Computed values

EAM (force field) run on orthorhombic Al₁₂MoWZr₂ (Pmmm, No. 47) (remark: doubtful: it relaxed to a cell whose proportions differ from the given one's by over 8%) finished: shear modulus (Hill average) = 12.95 GPa, Young's modulus (Hill average) = 36.90 GPa, highest zone-centre vibration of the computed cell = 270.3 cm⁻¹, Poisson's ratio (Hill average) = 0.424, longitudinal speed of sound in a polycrystal = 4.603 km/s, transverse speed of sound in a polycrystal = 1.668 km/s
LDA+U run on orthorhombic GeO₄Ti (Cmmm, No. 65), (010) facet, d_slab = 12.9 Å finished: computed band gap = 1.58 eV